Simulation summary

ordered In0.5Al0.5P (#8)
functional: DFT (r2SCAN)
lattice parameter a: 17.55 angstrom
b-axis length: 4.018 angstrom
c: 8.038 angstrom

VIr2Al8 (Immm), Si substituting for Al (next to 7 Al, 3 Ir and 1 V), 1 in 32
functional: SevenNet-l3i5 (machine-learned potential)
substitution energy: 0.36 eV

intermetallic Nb3V2Ru3 (#38)
functional: DFT (r2SCAN)
mean bond length at the Nb site for 8-fold coordination: 2.700 angstrom

PdNi3 (R-3m), (10-10) surface, 3.7 Å film
functional: hybrid DFT (HSE06)
remark: doubtful
workfunction: 4.37 eV

intermetallic TaNb2, (001)-oriented film, roughly 10 Å in thickness, outermost Nb sites occupied by V
functional: DFT-PBEsol
avg. NN distance r_NN: 2.706 angstrom
geometric thickness (center to center of the outermost atoms): 7.511 angstrom
nearest-neighbor distance between a substituted site and the rest of the film: 2.639 angstrom

Al2In4P2SbAs3 (#6)
functional: TPSSh
remark: doubtful: it includes the strain energy of another functional's geometry
ΔE_mix vs. Pm In2AlPAs2 and Pm In2AlPSb2: 12.04 meV per atom

Zr3Hf3S2Se10 (#8)
functional: HSE06+D3
calculated bandgap energy: 1.17 eV

La6GeBi2Te3 (#12), neutral Ge-on-Bi antisite, cell size N_atoms = 36
functional: r²SCAN+rVV10
density of electronic states g(E) within roughly 0.4 eV on either side of the Fermi level: 0.352 states/eV per atom